IrSHSe (space group P3m1, No. 156) by r²SCAN+rVV10 -> electron occupation of the 3p subshell per sulfur atom 4.3, occupied S 3p band centre relative to the VBM -5.35 eV
RbCsSiOSeS (space group C2/m, No. 12) by r²SCAN+rVV10 -> electron occupation of the 5p subshell per cesium atom 6.0, occupied Cs 5p band centre relative to the VBM -7.50 eV, electron occupation of the 4p subshell per rubidium atom 6.0, occupied Rb 4p band centre relative to the VBM -10.19 eV, electron occupation of the 3p subshell per silicon atom 1.5, occupied Si 3p band centre relative to the VBM -5.11 eV
Hf9TiIn2 (space group P4/mmm) by r²SCAN -> electron occupation of the 5p subshell per indium atom 2.5, E_F-referenced center of mass of the occupied In 5p partial DOS -2.70 eV
ThRhSiH (space group P4/nmm) by r²SCAN -> electron occupation of the 6d subshell per thorium atom 2.7, E_F-referenced center of mass of the occupied Th 6d partial DOS -3.32 eV, electron occupation of the 5f subshell per thorium atom 0.6, E_F-referenced center of mass of the occupied Th 5f partial DOS -2.30 eV, electron occupation of the 4d subshell per rhodium atom 8.3, E_F-referenced center of mass of the occupied Rh 4d partial DOS -3.56 eV
MnGeO₄ (space group Cmmm, No. 65) by r²SCAN+U -> electron occupation of the 2p subshell per oxygen atom 5.0, occupied O 2p band centre relative to the VBM -3.41 eV
CdSeO₄·H₂O (space group P2₁/c, No. 14) by r²SCAN -> electron occupation of the 4d subshell per cadmium atom 10, occupied Cd 4d band centre relative to the VBM -5.75 eV, electron occupation of the 1s subshell per hydrogen atom 0.4, occupied H 1s band centre relative to the VBM -6.72 eV, electron occupation of the 4p subshell per selenium atom 1.4, occupied Se 4p band centre relative to the VBM -5.13 eV
ReNb (space group Pm3̄m, No. 221) by r²SCAN -> electron occupation of the 4d subshell per niobium atom 4.1, E_F-referenced center of mass of the occupied Nb 4d partial DOS -3.12 eV, electron occupation of the 5d subshell per rhenium atom 5.9, E_F-referenced center of mass of the occupied Re 5d partial DOS -2.87 eV
MnFr₂F₅ (space group P4/mmm, No. 123) by r²SCAN+U -> electron occupation of the 3d subshell per manganese atom 4.8, occupied Mn 3d band centre relative to the VBM -3.31 eV, electron occupation of the 2p subshell per fluorine atom 5.7, occupied F 2p band centre relative to the VBM -3.20 eV